{"formula": "Cd2OSe", "sg": "I-42d, No. 122", "xc": "r2SCAN", "formation energy [eV atom⁻¹]": -0.92}
{"formula": "LiLuNiSi", "sg": "F-43m, No. 216", "xc": "MACE-MPA-0 (machine-learned potential)", "remark": "without LO-TO splitting", "highest Γ-point phonon frequency [1/cm]": 460}
{"formula": "MnSnSe4", "sg": "P2/m, No. 10", "case": "90° spin-spiral state", "xc": "r²SCAN+rVV10", "remark": "doubtful", "energy relative to the solution from a ferromagnetic initial guess [meV per Mn atom]": 29.61}
{"formula": "PbCd2SnS4", "sg": "Pmmm, No. 47", "xc": "PBEsol", "electronic density of states near the Fermi level (within about 0.2 eV) [states/eV per atom]": 0.163}
{"formula": "FeCo4Pt", "sg": "F-43m", "xc": "r2SCAN", "remark": "without LO-TO splitting", "highest Γ-point phonon frequency [1/cm]": 388}
{"formula": "Sc2MnGa", "sg": "P4/mmm", "xc": "MACE-MPA-0 (machine-learned potential)", "formation energy [eV atom⁻¹]": -0.33}
{"formula": "RuIr", "sg": "P-3m1", "case": "-1% biaxial strain in the (0001) plane", "xc": "SCAN", "⟨vF⟩ [10⁵ m/s]": 5.695, "E_strain [meV atom⁻¹]": 6.481, "average in-plane normal stress (+ tensile, − compressive) [GPa]": -8.071}
{"formula": "TiIrCuIn", "sg": "F-43m, No. 216", "case": "-0.8% biaxial strain parallel to (111)", "xc": "vdW-DF3-opt1", "theoretical E_gap [eV]": 0.00}